Computed values

orthorhombic Ru3CoRh2Al6 (space group Cmmm) by PET-OMat-S (machine-learned potential) -> incompressibility 188 GPa
La3Pd2Ag (space group R-3c) by SevenNet-0 (machine-learned potential) -> incompressibility 58 GPa
K5RbBr6 (space group Cm) by DFT (PBEsol) -> incompressibility 15 GPa
Rh2AsBi (space group P21/c) by DFT (PBEsol) -> incompressibility 129 GPa
YPd4Ga8 (space group I4/mmm) by hybrid DFT (HSE06) -> incompressibility 114 GPa
tetragonal Ta2NbW5 (space group I4/mmm) by DFT (PBEsol) -> incompressibility 277 GPa
tetragonal ordered Ga0.8Al0.2Sb (space group I-4m2) by DFT (PBEsol) -> incompressibility 52 GPa
orthorhombic CaMgGe4O10 (space group Pmc21) by rigid-ion Morse (force field) -> incompressibility 168 GPa
orthorhombic Li4SnO4 (space group Cmcm) by DFT (PBEsol) -> incompressibility 78 GPa
orthorhombic Mo2W2Pd7Pt (space group Pmm2) by PET-OMat-S (machine-learned potential) -> incompressibility 218 GPa
tetragonal Sc5Co4Sn (space group P4/mmm) by DFT (r2SCAN) (remark: doubtful: it relaxed to a cell whose proportions differ from the given one's by over 8%) -> incompressibility 93 GPa
SrCo5P2 (space group Immm) by DFT (r2SCAN) -> incompressibility 153 GPa